Computed values

r²SCAN run on LaTeF (space group P4/nmm) finished: calculated band gap = 1.1 eV